Simulation summary

At the r²SCAN+rVV10 level, a loss peak (mostly the O-H stretch of OH bonded to Si; the lower in wavenumber of 2 such) in the infrared difference spectrum (after less before, reacting groups only, field normal to the surface, 20 cm-1 line width) of the step O-H* + SiPh(OMe)3 → O-SiPh(OMe)2* + MeOH on a-SiO$_{2}$ with 4.1 surface OH sites per nm² (in-plane cell area of 1.5 nm²) (remark: not checked against measurements; one small patch, and a learned potential made the glass; the product may have lower forms) shows an infrared intensity lost (per cell, as that of one line of the same height) of 5.3 km/mol.